DFT results

crystal	case	functional	remark	result
amorphous InGaZnO<sub>4</sub> surface with OH at an areal density of 6.9 nm⁻²	O atom (bonded to C, and to Ga of the surface) of intact adsorbed CO2, coverage 0.86 per nm²	r²SCAN on r²SCAN+rVV10 geometries	one small patch, and a learned potential made the glass; the surface is metastable, as it has a lower form; at best metastable, as a reacted form is lower; a bond of the surface opens	Bader charge on O in the ground state -1.23 e; final-state Bader charge of O, including the core-hole charge -0.70 e; adsorbate Bader electron gain in the core-hole state (overstates charge transfer) 0.36
wurtzite OZn	As-on-O substitution (AsO), charge -1, atom: O with 4 Zn at 1.95 to 2.00 Å, 3.4 Å from the defect	r2SCAN	-	ground-state Bader charge of O -1.28 e; change in O Bader charge relative to the perfect crystal -0.01 e